DFT results

crystal & space group & functional & calculated max. energy gap near E$_F$ [eV] & calculated electronic gap between occupied and empty levels [eV] \\
\hline
CsPO2H2 & Pnma & DFT-HSE06 & 6.663 & 6.663 \\